First-principles data

Task: estimate the HSE06 result for orthorhombic IrW (#65) (+1.5% shear strain between [001] and [100]).
Answer: density of states within about 0.2 eV of the Fermi level 0.536 states/eV per atom, mean Fermi velocity 4.838 10⁵ m/s, energy relative to the unstrained cell 2.014 meV/atom and shear stress 2.915 GPa

Task: estimate the optB88-vdW result for B2 AlPd (+1.6% biaxial strain in the (001) plane, other dimensions held).
Answer: density of states within about 0.2 eV of the Fermi level 0.329 states/eV per atom, mean Fermi velocity 10.40 10⁵ m/s, energy relative to the unstrained cell 6.657 meV/atom and mean in-plane stress, positive in tension 4.466 GPa

Q: What does rMS-RPBEl give for infinite-layer SrCuO2 (P4/mmm) (+1.5% uniaxial strain along [001], other dimensions held)?
A: The density of states within about 0.2 eV of the Fermi level is 0.178 states/eV per atom, the mean Fermi velocity is 6.874 10⁵ m/s, the energy relative to the unstrained cell is 1.290 meV/atom and the uniaxial stress, positive in tension is 2.386 GPa.

Q: What does r2SCAN give for Co3NiS6 (R-3)?
A: The density of states within about 0.2 eV of the Fermi level is 0.503 states/eV per atom.

Task: estimate the HSE06 result for hexagonal AsC₂V₄Zn (#187).
Answer: density of states within about 0.2 eV of the Fermi level 0.362 states/eV per atom

Q: What does LDA give for tetragonal MnPSr (#129) (at 4.5 GPa)?
A: The density of states within about 0.2 eV of the Fermi level is 0.758 states/eV per atom, the spin polarisation near the Fermi level is -35.58 %, the largest spin moment on one atom is 1.294 μB, the magnetocrystalline anisotropy (positive for an easy axis) is 0.095 meV/atom, the magnetocrystalline anisotropy per volume (positive for an easy axis) is 0.800 MJ/m³ and the orbital moment of the most magnetic element is 0.025 μB.

Task: estimate the r2SCAN result for monoclinic Fe₂Ta₃Zr₂ (#12).
Answer: density of states within about 0.2 eV of the Fermi level 0.818 states/eV per atom

Q: What does SCAN give for orthorhombic TaTi₂ (#65)?
A: The density of states within about 0.2 eV of the Fermi level is 1.989 states/eV per atom.

Task: estimate the r2SCAN+rVV10 result for monoclinic Ir₂W (#12).
Answer: density of states within about 0.2 eV of the Fermi level 0.794 states/eV per atom

Q: What does PBEsol give for orthorhombic TiV₂W (#71)?
A: The density of states within about 0.2 eV of the Fermi level is 1.353 states/eV per atom and the mean Fermi velocity is 3.188 10⁵ m/s.

Q: What does MGGAC give for monoclinic MoTa₇ (#12)?
A: The density of states within about 0.2 eV of the Fermi level is 1.047 states/eV per atom.

Q: What does PBEsol give for tetragonal AlFe₂Rh₂SiTi₂ (#115)?
A: The density of states within about 0.2 eV of the Fermi level is 0.564 states/eV per atom, the spin polarisation near the Fermi level is 60.61 %, the shear modulus (Hill average) is 74.43 GPa, the Young's modulus (Hill average) is 201.0 GPa, the elastic constant C11 is 347.8 GPa and the elastic constant C12 is 123.8 GPa.

Q: What does r2SCAN-L give for rhombohedral AgCu₃S₂ (#166) (on the lattice of NaCu3S2)?
A: The density of states within about 0.2 eV of the Fermi level is 0.091 states/eV per atom.

Task: estimate the optB88-vdW result for trigonal Cr₂Mo₄Ta₃ (#164).
Answer: density of states within about 0.2 eV of the Fermi level 0.618 states/eV per atom

Task: estimate the HSE12s result for Ti2WP2 (P4/mbm) (on the lattice of Ti2WB2).
Answer: density of states within about 0.2 eV of the Fermi level 0.373 states/eV per atom

Task: estimate the PBEsol result for orthorhombic AgAl₄CuNiPt (#25).
Answer: density of states within about 0.2 eV of the Fermi level 0.272 states/eV per atom